Computed values

| formula | space group | method | average of the 12 shortest interatomic distances from the Mg site [Å] |
|---|---|---|---|
| Ni$_{4}$MgSb | C2/m | r2SCAN meta-GGA | 2.658 |